{"compound": "HfNa2Cl2Br4", "space_group": "C2/m", "method": "GGA-PBEsol", "ε_s": 8.2}
{"compound": "CaBaSbF", "space_group": "P4/nmm", "method": "GGA-PBEsol", "remark": "doubtful", "ε_s": 16.9}
{"compound": "yttrium fluorosulfide (YSF)", "space_group": "Pnma", "system": "(001) plane strained biaxially by -3%", "method": "r2SCAN+D3(BJ)", "ε_s": 10.8}
{"compound": "MgLi2I4", "space_group": "Cmmm", "system": "using the Li2CdI4 cell parameters", "method": "r2SCAN+D3(BJ)", "ε_s": 11.5}
{"compound": "SnSi2O6", "space_group": "C2", "method": "r2SCAN meta-GGA", "ε_s": 5.5}
{"compound": "Cd2RbBO3BrCl", "space_group": "R3", "method": "GGA-PBEsol", "ε_s": 5.9}
{"compound": "Sr2LaAgF8", "space_group": "I4/mmm", "method": "r2SCAN meta-GGA", "ε_s": 7.9}
{"compound": "strontium orthogermanate (Sr2GeO4)", "space_group": "P21/c", "method": "r2SCAN+D3(BJ)", "ε_s": 11.8}
{"compound": "ordered NaSe0.5S0.5", "space_group": "P63mc", "method": "DFT-LDA", "remark": "doubtful", "ε_s": 8.8}
{"compound": "double perovskite barium indium tantalate", "method": "r2SCAN+D3(BJ)-ATM", "ε_s": 25.1, "experimental value": "static permittivity = 37.2 (ceramic, microwave frequency)"}
{"compound": "NbAgCs2Se4", "space_group": "Fddd", "method": "GGA-PBEsol", "ε_s": 7.7}
{"compound": "Li2NaP", "space_group": "Fm-3m", "method": "GGA-PBEsol", "ε_s": 15.2}